Calculations on β-Si<sub>3</sub>N<sub>4</sub>(0001) with 6.0 Si-H and 6.0 NH per nm² and adsorbed O<sub>3</sub> (coverage 0.67 per nm², reacted: split into OH (with H from the surface, on Si), O (on Si) and O (on N), 2 O-O bonds opened) with HSE06-D3//r²SCAN+rVV10 (remark: not checked against measurements; other products may be lower) yield a ΔE<sub>ads</sub>, reactive, from the gas phase (exothermic < 0) of -4.25 eV. Calculations on OH adsorbed on AlN(10-10), with one OH on each top Al and one H on each top N (coverage 1.08 per nm², reacted: OH2 (with H from the surface, unbound)) with RPBE-D3//r²SCAN+rVV10 (remark: not checked against measurements; the surface is metastable, as it has a lower form; other products may be lower) yield a ΔE<sub>ads</sub>, reactive, from the gas phase (exothermic < 0) of -0.95 eV. With HSE06-D3//r²SCAN+rVV10, we obtain for SiH<sub>2</sub>Cl<sub>2</sub> on amorphous Ta<sub>2</sub>O<sub>5</sub> with 4.7 OH/nm² (coverage 0.79 per nm², reacted: split into SiH2Cl (on O) and Cl (on Ta), 1 Si-Cl bond opened) (remark: not checked against measurements; one small patch, and a learned potential made the glass; the surface is metastable, as it has a lower form; other products may be lower) a ΔE<sub>ads</sub>, reactive, from the gas phase (exothermic < 0) of -1.89 eV. With HSE06-D3//r²SCAN+rVV10, we obtain for CF<sub>2</sub>/fluorinated rutile-GeO<sub>2</sub>(110) (F_t 5.6 nm⁻², F_br 5.6 nm⁻²) (coverage 0.93 per nm², reacted: CF3 (with F from the surface, on Ge)) (remark: not checked against measurements; depends on the slab's thickness; other products may be lower) a ΔE<sub>ads</sub>, reactive, from the gas phase (exothermic < 0) of -1.29 eV. Calculations on atomic N adsorbed on GaN(0001), with three Cl for every four top Ga atoms (coverage 0.95 per nm², reacted: NCl (with Cl from the surface, on Ga)) with RPBE-D3//r²SCAN+rVV10 (remark: not checked against measurements; the slab has an unscreened polarization field; other products may be lower) yield a ΔE<sub>ads</sub>, reactive, from the gas phase (exothermic < 0) of -2.00 eV. Calculations on Zn(C2H5)2 adsorbate on the bare Nb(110) surface (coverage 0.81 per nm², reacted: split into ZnC2H5 (on Nb) and C2H5 (on Nb), 1 Zn-C bond opened) with r²SCAN+rVV10 (remark: this method missed its lab check; other products may be lower) yield a ΔE<sub>ads</sub>, reactive, from the gas phase (exothermic < 0) of -2.87 eV. Calculations on RuO<sub>4</sub> on mono-Cl-terminated Ge(100)-(2×1), both dimer atoms carrying one Cl each (coverage 0.78 per nm², reacted: 2 of its O on 1 Ge, 1 of its O on 2 Ge, inserted into a surface bond, and in the surface 2 Ge-Ge bonds opened) with ωB97M-V//r²SCAN+rVV10 (remark: not checked against measurements; other products may be lower) yield a ΔE<sub>ads</sub>, reactive, from the gas phase (exothermic < 0) of -3.85 eV. With HSE06-D3//r²SCAN+rVV10, we obtain for CF/Si(100)-(2×1) with OH and H on opposite ends of each dimer and every OH on the same side of the row (coverage 0.85 per nm², reacted: its C on 2 Si, inserted into a surface bond, and in the surface 1 Si-Si bond opened) (remark: not checked against measurements; the surface is metastable, as it has a lower form; other products may be lower) a ΔE<sub>ads</sub>, reactive, from the gas phase (exothermic < 0) of -3.51 eV. With HSE06-D3//r²SCAN+rVV10, we obtain for HNMe2 adsorbed on chlorinated α-Al2O3(0001), with 5.1 terminal Cl and 5.1 bridging OH per nm² (coverage 0.73 per nm², reacted: C2H8N (with H from the surface, unbound)) (remark: not checked against measurements; other products may be lower) a ΔE<sub>ads</sub>, reactive, from the gas phase (exothermic < 0) of -2.10 eV. With ωB97M-V//r²SCAN+rVV10, we obtain for MoO<sub>2</sub>Cl<sub>2</sub> on the clean TiO<sub>2</sub>-terminated tetragonal SrTiO<sub>3</sub>(001) surface (coverage 0.83 per nm², reacted: split into MoO2 (on O and Ti) and 2 × Cl (on Ti), 2 Mo-Cl bonds opened) (remark: not checked against measurements; the real surface's reconstruction is left out; other products may be lower) a ΔE<sub>ads</sub>, reactive, from the gas phase (exothermic < 0) of -3.44 eV. Calculations on zinc-blende ZnS(110) with one H<sub>2</sub>S per top-layer Zn, one in three split into SH and H, with adsorbed HBr (coverage 0.82 per nm², reacted: split into Br (on Zn) and H (on S), 1 Br-H bond opened) with RPBE-D3//r²SCAN+rVV10 (remark: not checked against measurements; other products may be lower) yield a ΔE<sub>ads</sub>, reactive, from the gas phase (exothermic < 0) of -0.62 eV. Calculations on O<sub>2</sub> adsorbed on the clean Cu(110) surface (coverage 0.93 per nm², reacted: split into 2 × O (on Cu), 1 O-O bond opened) with rev-vdW-DF2 (remark: the same calculation in r2SCAN+rVV10 missed its lab check; other products may be lower) yield a ΔE<sub>ads</sub>, reactive, from the gas phase (exothermic < 0) of -3.61 eV. With RPBE-D3//r²SCAN+rVV10, we obtain for Hf(NEtMe)4 adsorbed on hydroxylated β-Ga2O3(010), with 5.8 terminal OH and 5.8 bridging OH per nm² (coverage 0.49 per nm², reacted: HfC12H34N4 (with H2 from the surface, on O)) (remark: not checked against measurements; other products may be lower) a ΔE<sub>ads</sub>, reactive, from the gas phase (exothermic < 0) of -2.78 eV. With r²SCAN+rVV10, we obtain for MoO<sub>2</sub>Cl<sub>2</sub> adsorbed on the clean Ru(10-10) surface (coverage 1.09 per nm², reacted: split into MoO2Cl (on Ru) and Cl (on Ru), 1 Mo-Cl bond opened) (remark: this method missed its lab check; other products may be lower) a ΔE<sub>ads</sub>, reactive, from the gas phase (exothermic < 0) of -5.09 eV. With r²SCAN+rVV10, we obtain for BCl3 adsorbed on bare 4H-SiC(11-20) (coverage 0.93 per nm², reacted: split into BCl2 (on C and Si) and Cl (on Si), 1 B-Cl bond opened) (remark: this method missed its lab check; other products may be lower) a ΔE<sub>ads</sub>, reactive, from the gas phase (exothermic < 0) of -3.41 eV. Calculations on W(NtBu)2(NMe2)2 adsorbed on bare rutile TiO2(110) (coverage 0.65 per nm², reacted: split into WC10H24N3 (on O and Ti) and C2H6N (on Ti), 1 W-N bond opened) with RPBE-D3//r²SCAN+rVV10 (remark: not checked against measurements; depends on the slab's thickness; other products may be lower) yield a ΔE<sub>ads</sub>, reactive, from the gas phase (exothermic < 0) of -2.48 eV. Calculations on acetylacetone (enol) adsorbed on bare diamond(100), with symmetric dimers (2×1) (coverage 0.99 per nm², reacted: split into C5H7O2 (on C) and H (on C), 1 O-H bond opened and 1 C-O bond formed) with r²SCAN+rVV10 (remark: this method missed its lab check; other products may be lower) yield a ΔE<sub>ads</sub>, reactive, from the gas phase (exothermic < 0) of -6.08 eV. With RPBE-D3//r²SCAN+rVV10, we obtain for trisilylamine adsorbed on bare wurtzite ZnO(10-10) (coverage 0.75 per nm², reacted: split into Si3NH7 (on O) and 2 × H (on Zn), 2 Si-H bonds opened) (remark: not checked against measurements; other products may be lower) a ΔE<sub>ads</sub>, reactive, from the gas phase (exothermic < 0) of -3.45 eV. With rev-vdW-DF2//r²SCAN+rVV10, we obtain for Si<sub>2</sub>H<sub>6</sub> on the bare (0001) facet of hexagonal La<sub>2</sub>O<sub>3</sub> (coverage 0.83 per nm², reacted: split into SiH3 (on O) and SiH3 (on La), 1 Si-Si bond opened) (remark: not checked against measurements; other products may be lower) a ΔE<sub>ads</sub>, reactive, from the gas phase (exothermic < 0) of -0.76 eV. With r²SCAN+rVV10, we obtain for Si<sub>2</sub>Cl<sub>6</sub> adsorbed on a bare Si<sub>0.5</sub>Ge<sub>0.5</sub>(100) slab, p(2×2), dimers buckled (coverage 0.82 per nm², reacted: split into Si2Cl5 (on Ge) and Cl (on Si), 1 Si-Cl bond opened) (remark: this method missed its lab check; one random arrangement of the alloy; other products may be lower) a ΔE<sub>ads</sub>, reactive, from the gas phase (exothermic < 0) of -2.45 eV. Calculations on SiHMe3 adsorbed on bare rutile SnO2(110) (coverage 0.78 per nm², reacted: split into SiC2H6 (on O) and CH4 (unbound), 1 Si-H and 1 Si-C bonds opened and 1 C-H bond formed) with rev-vdW-DF2//r²SCAN+rVV10 (remark: not checked against measurements; electrons probably enter the slab's conduction band, so it's sensitive to the cell and method; depends on the slab's thickness; other products may be lower) yield a ΔE<sub>ads</sub>, reactive, from the gas phase (exothermic < 0) of -3.80 eV. With RPBE-D3//r²SCAN+rVV10, we obtain for ClF<sub>3</sub> on the hydroxylated (001) facet of monoclinic-phase HfO<sub>2</sub> bearing 7.6 bridging OH nm⁻² (coverage 0.95 per nm², reacted: split into F2Cl (on Hf and O) and F (on Hf), 1 Cl-F bond opened) (remark: not checked against measurements; other products may be lower) a ΔE<sub>ads</sub>, reactive, from the gas phase (exothermic < 0) of -1.78 eV. Calculations on Hf(NMe2)4 adsorbed on hydroxylated monoclinic ZrO2(001), with 7.5 bridging OH per nm² (coverage 0.93 per nm², reacted: HfC8H26N4 (with H2 from the surface, on O)) with ωB97M-V//r²SCAN+rVV10 (remark: not checked against measurements; other products may be lower) yield a ΔE<sub>ads</sub>, reactive, from the gas phase (exothermic < 0) of -3.38 eV. Calculations on ZnEt2 adsorbed on bare GaSb(110) (coverage 0.63 per nm², reacted: split into ZnC2H5 (on Sb) and C2H5 (on Ga), 1 Zn-C bond opened) with ωB97M-V//r²SCAN+rVV10 (remark: the same calculation in r2SCAN+rVV10 missed its lab check; other products may be lower) yield a ΔE<sub>ads</sub>, reactive, from the gas phase (exothermic < 0) of -1.52 eV. With vdW-DF2, we obtain for W(CO)<sub>6</sub> adsorbed on the clean Pd(111) surface (coverage 0.95 per nm², reacted: split into WC5O5 (on Pd) and CO (on Pd), 1 W-C bond opened) (remark: the same calculation in r2SCAN+rVV10 missed its lab check; other products may be lower) a ΔE<sub>ads</sub>, reactive, from the gas phase (exothermic < 0) of -1.78 eV. With r²SCAN+rVV10, we obtain for a trimethylindium molecule adsorbed on the bare (110) surface of InAs (coverage 0.64 per nm², reacted: split into InC2H6 (on As) and CH3 (on In), 1 In-C bond opened) (remark: this method missed its lab check; other products may be lower) a ΔE<sub>ads</sub>, reactive, from the gas phase (exothermic < 0) of -1.51 eV. With r²SCAN+rVV10, we obtain for HBr adsorbed on bare ZrN(100) (coverage 0.73 per nm², reacted: split into Br (on Zr) and H (on Zr), 1 Br-H bond opened) (remark: this method missed its lab check; the program warned about an electronic state) a ΔE<sub>ads</sub>, reactive, from the gas phase (exothermic < 0) of -2.98 eV. Calculations on Ga(CH3)3 on bare Au(111) (coverage 0.86 per nm², reacted: split into GaC2H6 (on Au) and CH3 (on Au), 1 Ga-C bond opened) with r²SCAN+rVV10 (remark: this method missed its lab check; the real surface's reconstruction is left out; other products may be lower) yield a ΔE<sub>ads</sub>, reactive, from the gas phase (exothermic < 0) of -0.89 eV. Calculations on HNMe2 adsorbed on α-quartz SiO2(10-10) with 7.6 vicinal silanols per nm² (coverage 0.76 per nm², reacted: C2H8N (with H from the surface, unbound)) with rev-vdW-DF2//r²SCAN+rVV10 (remark: the same calculation in r2SCAN+rVV10 missed its lab check; other products may be lower) yield a ΔE<sub>ads</sub>, reactive, from the gas phase (exothermic < 0) of -1.02 eV. Calculations on SiH<sub>2</sub>Cl<sub>2</sub> adsorbate on an InP(100)-(2×2) slab ending in P dimers that each hold one H atom (coverage 0.72 per nm², reacted: split into SiH2Cl (on P) and Cl (on In), 1 Si-Cl bond opened) with rev-vdW-DF2//r²SCAN+rVV10 (remark: not checked against measurements; other products may be lower) yield a ΔE<sub>ads</sub>, reactive, from the gas phase (exothermic < 0) of -0.58 eV. With rev-vdW-DF2, we obtain for CF adsorbed on bare cubic TaN(100), distorted (coverage 0.65 per nm², reacted: split into C (on N and Ta) and F (on Ta), 1 C-F bond opened) (remark: the same calculation in r2SCAN+rVV10 missed its lab check; the thin slab distorts; the surface is metastable, as it has a lower form; other products may be lower) a ΔE<sub>ads</sub>, reactive, from the gas phase (exothermic < 0) of -7.01 eV. With r²SCAN+rVV10, we obtain for ClF<sub>3</sub> on the fluorinated (111) surface of bixbyite Y<sub>2</sub>O<sub>3</sub> carrying 3.1 bridging F atoms per nm² (coverage 0.52 per nm², reacted: split into F2Cl (on Y) and F (on Y), 1 Cl-F bond opened) (remark: not checked against measurements; other products may be lower) a ΔE<sub>ads</sub>, reactive, from the gas phase (exothermic < 0) of -4.49 eV.